[HSE06 hybrid DFT] LaRu2AlO6 in Pmn21, Ba substituting for La, 1 in 4: density of states within about 0.4 eV of the Fermi level = 0.224 states/eV per atom